Computed values

With SevenNet-l3i5 (machine-learned potential), we obtain for tetragonal Gd<sub>2</sub>AuSn<sub>4</sub> (space group P-4m2, No. 115) (-2.4% uniaxial strain along [100]) a strain energy of 1.279 meV per atom and an applied uniaxial stress (σ > 0 for tension) of -0.603 GPa.